Computed values

| Formula | Space group | System | Theory | Calculated minimum direct band gap [eV] | measured |
|---|---|---|---|---|---|
| InGaP2 | P3m1 | at 1.5 GPa | HSE06@PBE | 1.504 | Ga0.5In0.5P (alloy, F-43m) at ambient pressure: band gap 1.9 eV (298 K, direct, random alloy (disordered Ga/In)) |